{"formula": "Mn2PtSe6", "sg": "C2/m, no. 12", "case": "T/K = 600", "xc": "r2SCAN+rVV10", "cubic force at classical thermal amplitudes (% of harmonic)": 25, "percentage contribution of four-phonon processes to the scattering of heat-carrying phonons": 11, "percent of lattice heat conduction due to interband phonon tunneling": 1}
{"formula": "FeRuP4", "sg": "P2/m, no. 10", "case": "T/K = 600", "xc": "DFT (r2SCAN)", "cubic force at classical thermal amplitudes (% of harmonic)": 16, "percentage contribution of four-phonon processes to the scattering of heat-carrying phonons": 7, "percent of lattice heat conduction due to interband phonon tunneling": 1}